At the HSE06 level, a complex of a Ge dopant on an Al site and a Ca dopant on an Al site (GeAl–CaAl) in AlN (charge +1, spin 1/2, about C1 symmetry, nucleus: N with 3 Al at 1.90 to 1.94 Å and 1 Ca at 2.21 Å, with the most spin) shows a p-projected spin magnetization within the atom's PAW sphere of 0.499 electrons. At the HSE06 level, Mg on Hf's site next to Ti on Hf's site in HfO2 (Pca21) (charge -1, spin 1/2, about C1 symmetry, nucleus: O with 3 Hf at 2.05 to 2.15 Å, 2.76 Å from the atom with the most spin) (remark: this charge is never the stable one; the electron may be partly the host's own) shows a p-projected spin magnetization within the atom's PAW sphere of 0.020 electrons. At the HSE06 level, a complex of a Ti dopant on a Hf site and a C dopant on an O site (TiHf–CO) in HfZrO4 (Pc) (polar orthorhombic phase, Hf and Zr in alternate (001) planes, charge +1, spin 1/2, on the O site with 2 Hf and 1 Zr at a mean 2.11 Å, about C1 symmetry, nucleus: O with 1 Ti at 1.96 Å, 2 Zr at 2.14 to 2.28 Å and 1 Hf at 2.26 Å, 2.65 Å from the atom with the most spin) (remark: this charge is never the stable one) shows a p-projected spin magnetization within the atom's PAW sphere of 0.018 electrons. At the HSE06 level, a complex of a Mg dopant on an Al site and a Mg dopant on an Al site (MgAl–MgAl) in α-Al2O3 (charge +1, spin 3/2, about C1 symmetry, nucleus: O with 4 Al at 1.87 to 2.04 Å, 2.49 Å from the atom with the most spin) (remark: the ground state is unsure) shows a p-projected spin magnetization within the atom's PAW sphere of 0.144 electrons. At the HSE06 level, a Bi dopant on a Zr site (BiZr) in monoclinic ZrO2 (charge 0, spin 1/2, about C1 symmetry, nucleus: O with 3 Zr at 2.13 to 2.26 Å and 1 Bi at 2.35 Å, 2.35 Å from the atom with the most spin) (remark: this charge is never the stable one) shows a p-projected spin magnetization within the atom's PAW sphere of 0.049 electrons. According to HSE06, Be on Ga's site in β-Ga2O3 (C2/m) (charge +1, spin 1, on the Ga site with 4 O at a mean 1.84 Å, about C1 symmetry, nucleus: O with 1 Be at 1.73 Å and 2 Ga at 1.93 to 2.13 Å, 2.67 Å from the atom with the most spin) (remark: a lower, rearranged state exists) has a p-projected spin magnetization within the atom's PAW sphere of 0.617 electrons. At the HSE06 level, Li on Mg's site next to Ti on Mg's site in MgO (Fm-3m) (charge 0, spin 1/2, about Cs symmetry, nucleus: O with 1 Ti at 1.97 Å, 4 Mg at 2.08 to 2.18 Å and 1 Li at 2.24 Å, 1.97 Å from the atom with the most spin) shows a p-projected spin magnetization within the atom's PAW sphere of -0.012 electrons. According to HSE06, Al on Ga's site next to interstitial F in wurtzite GaN (P63mc) (charge 0, spin 1/2, about Cs symmetry, nucleus: N with 4 Ga at 1.92 to 1.96 Å, 2.79 Å from the atom with the most spin, mean of 2 alike) (remark: this charge is never the stable one) has a p-projected spin magnetization within the atom's PAW sphere of 0.012 electrons.